gaseous GaCl3(NHMe2) (name: trichloro(dimethylamine)gallium) was studied in G0W0@ωB97X-D3(BJ)//ωB97X-D3(BJ) (remark: not checked against measurements), where its binding energy of occupied level 8 (counted from the highest, with levels of like energy grouped) equals 15.3 eV, its binding energy of occupied level 9 (counted from the highest, with levels of like energy grouped) equals 15.5 eV, its binding energy of occupied level 10 (counted from the highest, with levels of like energy grouped) equals 16.8 eV, its binding energy of occupied level 11 (counted from the highest, with levels of like energy grouped) equals 17.7 eV, its binding energy of occupied level 12 (counted from the highest, with levels of like energy grouped) equals 18.7 eV and its binding energy of occupied level 13 (counted from the highest, with levels of like energy grouped) equals 22.8 eV.
gaseous TeMe(OSiMe3) (name: methyl(trimethylsiloxo)tellurium) was studied in G0W0@ωB97X-D3(BJ)//ωB97X-D3(BJ) (remark: not checked against measurements), where its binding energy of occupied level 8 (counted from the highest, with levels of like energy grouped) equals 13.9 eV, its binding energy of occupied level 9 (counted from the highest, with levels of like energy grouped) equals 14.4 eV, its binding energy of occupied level 10 (counted from the highest, with levels of like energy grouped) equals 14.8 eV, its binding energy of occupied level 11 (counted from the highest, with levels of like energy grouped) equals 15.9 eV, its binding energy of occupied level 12 (counted from the highest, with levels of like energy grouped) equals 19.0 eV and its binding energy of occupied level 13 (counted from the highest, with levels of like energy grouped) equals 22.0 eV.
Within G0W0@ωB97X-D3(BJ)//ωB97X-D3(BJ), gaseous AlCl(OH)2 (name: chlorodihydroxoaluminium) (remark: not checked against measurements) is found to have a binding energy of occupied level 8 (counted from the highest, with levels of like energy grouped) of 25.1 eV and a binding energy of occupied level 9 (counted from the highest, with levels of like energy grouped) of 31.2 eV.
gaseous GaCl(AsH3) (name: (arsine)chlorogallium) was studied in G0W0@ωB97X-D3(BJ)//ωB97X-D3(BJ) (remark: not checked against measurements), where its binding energy of occupied level 8 (counted from the highest, with levels of like energy grouped) equals 23.8 eV, its binding energy of occupied level 9 (counted from the highest, with levels of like energy grouped) equals 26.2 eV and its binding energy of occupied level 10 (counted from the highest, with levels of like energy grouped) equals 26.5 eV.